DFT results

According to r²SCAN+rVV10, the band of the O-H stretch of hydrogen-bonded OH bonded to Si (one mode per cell) at the reacting site before the step O-HfCl3* + H2Se → O-HfCl2(SeH)* + HCl (earlier: HfCl4 binds at O-H and loses Cl as HCl) on α-cristobalite SiO2(101) slab bearing 4.9 single silanols (≡Si-OH) per square nanometer of surface (1.6 nm² supercell) (remark: such values missed their lab check in r2SCAN+rVV10; rough for a hydrogen-bonded group) has an anharmonic wavenumber estimated from a Morse potential of 3417 cm^-1.
At the r²SCAN+rVV10 level, the band of the N-H stretch of hydrogen-bonded NH bonded to Mo and Si (one mode per cell) at the reacting site after the step N-H* + Mo(NtBu)2(NMe2)2 → N-Mo(NtBu)2(NMe2)* + HNMe2 on β-Si3N4(0001) covered with NH2 (6.0 nm⁻²) and NH (6.0 nm⁻²) (1.5 nm² supercell) (remark: such values missed their lab check in r2SCAN+rVV10; the product may have lower forms; rough for a hydrogen-bonded group) shows an anharmonic wavenumber estimated from a Morse potential of 3165 cm^-1.